Computed values

According to r²SCAN, Ca₂PtSn₂ (C2/m, No. 12) has an elastic stiffness constant C44 of 34.1 GPa, an elastic stiffness constant C55 of 36.8 GPa, an elastic stiffness constant C66 of 27.1 GPa, an elastic stiffness constant C15 of -1.0 GPa, an elastic stiffness constant C25 of 9.4 GPa and an elastic stiffness constant C35 of 0.4 GPa.
According to r²SCAN, BaAg₂F₄ (I4₁/a, No. 88) has an elastic stiffness constant C16 of 4.2 GPa.
According to r²SCAN+U, Sr₄FeRuO₈ (Cmmm, No. 65) has an elastic stiffness constant C11 of 219 GPa, an elastic stiffness constant C12 of 84.3 GPa, an elastic stiffness constant C13 of 81.7 GPa, an elastic stiffness constant C22 of 241 GPa, an elastic stiffness constant C23 of 85.0 GPa and an elastic stiffness constant C33 of 217 GPa.
According to r²SCAN, CaZn₆Si₂ (P4/mmm, No. 123) has an elastic stiffness constant C11 of 161 GPa, an elastic stiffness constant C12 of 26.8 GPa, an elastic stiffness constant C13 of 51.4 GPa, an elastic stiffness constant C33 of 148 GPa, an elastic stiffness constant C44 of 14.9 GPa and an elastic stiffness constant C66 of 19.6 GPa.
According to r²SCAN, YAl₂N₃ (Cmc2₁, No. 36) has an elastic stiffness constant C11 of 285 GPa, an elastic stiffness constant C12 of 142 GPa, an elastic stiffness constant C13 of 106 GPa, an elastic stiffness constant C22 of 272 GPa, an elastic stiffness constant C23 of 118 GPa and an elastic stiffness constant C33 of 297 GPa.
According to r²SCAN, Cd2V2O7 (P-1) has an elastic stiffness constant C45 of -1.7 GPa, an elastic stiffness constant C46 of -4.8 GPa and an elastic stiffness constant C56 of 3.2 GPa.
At the r²SCAN level, CrV3Se6 (P-1) shows an elastic stiffness constant C44 of 40.8 GPa, an elastic stiffness constant C55 of 40.7 GPa, an elastic stiffness constant C66 of 40.8 GPa, an elastic stiffness constant C14 of 1.5 GPa, an elastic stiffness constant C15 of 3.4 GPa and an elastic stiffness constant C16 of 3.6 GPa.
At the r²SCAN level, Y₄Ti₃O₁₂ (P1̄, No. 2) shows an elastic stiffness constant C44 of 49.3 GPa, an elastic stiffness constant C55 of 61.2 GPa, an elastic stiffness constant C66 of 83.7 GPa, an elastic stiffness constant C14 of -4.8 GPa, an elastic stiffness constant C15 of 25.7 GPa and an elastic stiffness constant C16 of 9.1 GPa.